Computed values

Crystal & Symmetry & Case & Theory & Remark & Thermopower at 300 K for a doping level of 1e+18 cm⁻³ [uV/K] & Thermopower at 300 K for a doping level of 1e+19 cm⁻³ [uV/K] & Thermopower at 300 K for a doping level of 1e+20 cm⁻³ [uV/K] & Thermopower at 300 K for a doping level of 1e+21 cm⁻³ [uV/K] \\
\hline
δ′-SrSiO3 & P21/c & holes & HSE06 + SOC & The holes are so heavy that they may hop rather than move in bands, which the calculation assumes & 747 & 548 & 350 & 151 \\
Ca₂SnO₂S₂ & C2/m, no. 12 & electron transport & r2SCAN + SOC & - & -634 & -436 & -243 & -74 \\
Li₂BaMg(PO₄)₂ & P-3, no. 147 & p-type conduction & HSE06 + SOC & - & 750 & 552 & 358 & 185 \\
Ag3Sc3TiS8 & R-3m & electrons & r2SCAN + SOC & The undoped crystal's own electrons and holes change the coefficient by 10 μV/K or more up to 10¹⁸ per cm³ at 600 K and up to 10¹⁹ at 900 K, and the second set's often at heavier doping and lower temperature too. Those values, of which some even have their sign reversed, hang on the gap, and on giving electrons and holes the same relaxation time. r2SCAN usually makes a gap too narrow. HSE06 gives these bands a gap of 1.61 eV & -720 & -522 & -326 & -140 \\
SrScO(AsO4) & C2/c & holes & HSE06 + SOC & - & 716 & 518 & 319 & 116 \\
SrP₂O₆ & P2₁/c, no. 14 & p-type conduction & HSE06 + SOC & The holes are so heavy that they may hop rather than move in bands, which the calculation assumes & 739 & 541 & 343 & 152 \\
AlVO₄ & I-4, no. 82 & p-type conduction & HSE06 + SOC & - & 774 & 576 & 377 & 179 \\
AuP & Imma, no. 74 & p-type conduction & r2SCAN + SOC & The undoped crystal's own electrons and holes change the coefficient by 10 μV/K or more up to 10¹⁸ per cm³ at 600 K and up to 10¹⁹ at 900 K, and the second set's often at heavier doping and lower temperature too. Those values hang on the gap, and on giving electrons and holes the same relaxation time. r2SCAN usually makes a gap too narrow. HSE06 gives these bands a gap of 1.19 eV & 663 & 465 & 268 & 87 \\